Calculated properties

PBEsol predicts that orthorhombic CuZn2Ge (space group Pmm2) (remark: without LO-TO splitting) has a highest Γ-point phonon frequency of 214 cm⁻¹.
PBEsol predicts that Pd2P4S11O (space group P2) has a formation energy of -0.34 eV per atom.
PBEsol predicts that tetragonal CaPtBN (space group P4/nmm) has a formation energy of -1.06 eV per atom.
r2SCAN gives trigonal ScGaAlN3 (space group P3m1) (remark: without LO-TO splitting) a highest Γ-point phonon frequency of 725 cm⁻¹.
HSE06 gives orthorhombic ordered Cd0.6Zn0.4Se0.4Te0.6 (space group Imm2) ((010) in-plane biaxial strain of +2%) a calculated minimum direct energy gap of 1.303 eV, an energy relative to the unstrained structure of 5.980 meV atom⁻¹ and an average in-plane stress (tensile positive) of 1.577 GPa.
r2SCAN predicts that cubic Ca3SbBr3 (space group Pm-3m) has an electron effective mass of 0.42 m0.
rVV10 gives TiPt2S2Se4 (space group P3m1) (-1% biaxial strain in the (0001) plane) a cell volume per atom of 21.3 A^3/atom.
r2SCAN predicts that Sc4TiVCo6 (space group C2/m) (remark: doubtful) has a magnetic moment per atom of 0.28 Bohr magnetons per atom.
HSE06 gives triclinic Au2InSn7 (space group P1) a cell volume per atom of 25.2 A^3/atom.
PET-OMAD-S (machine-learned potential) predicts that In5GaAs2Bi4 (space group C2) has a cell volume per atom of 33.3 A^3/atom.
TM gives cubic Cu3VS4 (space group P-43m) a N(E) within ~0.2 eV of E_F of 0.181 states/eV per atom.
PBEsol predicts that rhombohedral LaAsO3 (space group R3m) has a minimum optical phonon frequency ω_min at the Γ point (imaginary modes negative) of 106.0 cm⁻¹, a ⟨ε_∞⟩ of 3.461, a mean long-wavelength refractive index of 1.860 and a n_e − n_o of -0.086.
WC predicts that monoclinic ordered Ga0.8In0.2 (space group C2/m) has a N(E) within ~0.2 eV of E_F of 0.347 states/eV per atom, a ħω_p (directional average) of 7.293 eV and an orientationally averaged ρλ figure of merit of 10.74 10⁻¹⁶ Ω m².
r2SCAN predicts that rhombohedral PdPt2As2 (space group R-3m) has a minimum optical phonon frequency ω_min at the Γ point (imaginary modes negative) of 38.25 cm⁻¹.
optPBE-vdW predicts that tetragonal Mn2AlGe (space group I4mm) (+2% uniaxial deformation along [110], cell otherwise fixed) has an average band velocity magnitude at E_F of 1.798 10⁵ m/s, an energy relative to the unstrained structure of 4.238 meV atom⁻¹ and an applied uniaxial stress (σ > 0 for tension) of 5.045 GPa.
PET-OMat-S (machine-learned potential) gives monoclinic ordered Cs0.5Rb0.5AuTeSe2 (space group C2) a cell volume per atom of 35.2 A^3/atom.